Calculated properties

(010) WNbTaC₃ surface in Imm2, 4.4 Å film by WC => work function 3.54 eV
AlCu in P-6m2, (11-20) surface, 13.8 Å film by PBEsol => density of states within about 0.2 eV of the Fermi level 0.252 states/eV per atom
(0001) Re surface in P6₃/mmc, 15.7 Å film by r2SCAN (remark: doubtful: it includes the strain energy of another functional's geometry) => surface energy 2.84 J/m2
NiCuCoRh in Pmm2 by r2SCAN => density of states within about 0.4 eV of the Fermi level 0.981 states/eV per atom, spin polarisation near the Fermi level -63.87 %, largest spin moment on one atom 2.147 μB
RbCsGeF₆ in F4̄3m by PBE => static permittivity 6.8
Al₄InAs₄Sb in Imm2, substitutional Ga on the Al site (site 2 of 4), 1 in 12 by PBEsol (remark: doubtful: it includes the strain energy of another functional's geometry) => substitution energy 0.16 eV
berndtite (SnS₂) in P3̄m1, substitutional P on the S site, under +1.6% of biaxial strain in the (0001) plane, 1 in 18 by LDA => computed widest gap near the Fermi level 0.506 eV, computed gap between filled and empty levels 0.000 eV; vs measured: SnS2 (P-3m1): band gap 2.22 eV (single crystal, n-type, grown by chlorine vapor transport)
FeCoSi4 in R-3m, Zn substituting for Fe, 1 in 4 by PBE => density of states within about 0.4 eV of the Fermi level 0.439 states/eV per atom
(100) PdPtTi₂Si₂ surface in Pmn2₁, 5.7 Å film by optB86b-vdW => computed band gap 0.00 eV
(010) AlGaInP₃ surface in Imm2, 8.0 Å film by PBE => surface energy 0.70 J/m2
(010) Ge₂BiSbTe₅ surface in Cm, 6.1 Å film by LDA (remark: doubtful: it includes the strain energy of another functional's geometry) => surface energy 0.21 J/m2
Sn₃S₅Se in R3 by PET-OMat-S+D3(BJ) (machine-learned potential) => volume 23.2 Å³/atom
(010) NbTaAsP surface in Pc, 14.3 Å film by RPBE (remark: doubtful: it includes the strain energy of another functional's geometry) => surface energy 1.74 J/m2
NiPdSi₂, (010) thin film, about 11 Å thick (on the ordered crystal's own axes), with Sn for the outermost Si by PBE => density of states within about 0.2 eV of the Fermi level 0.407 states/eV per atom
Ag₃Mg in I4/mmm, substitutional Li on the Mg site, 1 in 8 by PET-OMat-S (machine-learned potential) => substitution energy 0.06 eV
ZrSnMg₂O₆ in I4/m by MACE-MPA-0 (machine-learned potential) => highest zone-centre vibration of the computed cell 866.7 cm⁻¹
Ge₃CSi₁₂ in Pm by GFN1-xTB (tight binding) => volume 20.9 Å³/atom
Ti3GeO8 in Cm, neutral O vacancy (site 6 of 8), 36-atom cell by PBE => computed widest gap near the Fermi level 2.756 eV, computed gap between filled and empty levels 0.000 eV
(0001) α-quartz SiO₂ surface, 12.7 Å film by LDA => computed band gap 3.69 eV; vs measured: bulk SiO2 (quartz, P3121): band gap 9.0 eV (approximate)
rhombohedral LaGaO₃ in R3̄c by PBEsol => computed band gap 3.56 eV; vs measured: LaGaO3 (orthorhombic perovskite, Pnma): band gap 4.4 eV
Mo₂WTaS₅Se₃ in Pm by LDA (remark: doubtful) => density of states within about 0.4 eV of the Fermi level 0.255 states/eV per atom
(112̄0) ordered Cd₀.₅Hg₀.₅S surface in R3m, 8.4 Å film by HSE06 => computed smallest direct gap 2.000 eV
trigonal Te in P3121, neutral Li interstitial, 27-atom cell, from the pure elements by PET-OMat-S+D3(BJ) (machine-learned potential) => defect formation energy -0.74 eV
BiSbTe₃ in R3m, two-dimensional crystal, 1 layer by LDA => cleavage energy 0.37 J/m2